Calculated properties

Ga3Al5N8 [P3m1], P3m1 order with 25% unlike pairs; GGA-PBEsol; E_rel (reference: P3m1 ordering, 38% unlike pairs): -0.768 meV atom⁻¹
GaAlP2 [P3m1], P3m1 order with 50% unlike pairs; GGA-PBE; E_rel (reference: P3m1 ordering, 38% unlike pairs): 0.588 meV atom⁻¹